[PET-OMat-S (machine-learned potential)] Ta₃In₂Se₆ [R32]: mean atomic volume = 24 A^3/atom
[DFT (PBEsol)] CaZnAsCl, Se substituting for Cl in a sheet, 1 in 8 (remark: doubtful: the moment doesn't fit the electron count, so bands are partly filled on this k-mesh): cell spin magnetic moment = 0.546 Bohr magnetons, largest local magnetic moment (spin contribution) = 0.048 Bohr magnetons
[HISS] CdHg₄S₂Se₃ [Imm2]: calculated direct band gap = 0.660 eV
[DFT (PBEsol)] K₄MgCdSn₂ [P-6m2]: heat of formation = -0.2 eV/atom
[mBEEF] NbMnFeAl [F-43m], Ta substituting for Nb, 1 in 8: density of states within about 0.4 eV of the Fermi energy = 0.612 states/eV per atom, spin polarisation near the Fermi level = -26.34 %, cell spin magnetic moment = 39.75 Bohr magnetons, largest local magnetic moment (spin contribution) = 3.495 Bohr magnetons
[DFT (PBEsol)] Zr₃Ir₂RhAl₃ [P31m], neutral Al vacancy defect, 27-atom cell: density of states within about 0.4 eV of the Fermi energy = 0.599 states/eV per atom
[r2SCAN0] Rb₂Sb₂SSe₃ [P1]: calculated width of the largest electronic gap close to EF = 3.007 eV, calculated energy of the lowest unoccupied state relative to the highest occupied state = 3.007 eV
[DFT (PBEsol)] Ta₄GaTeSe₃S₄ [R3m]: bulk modulus = 73 GPa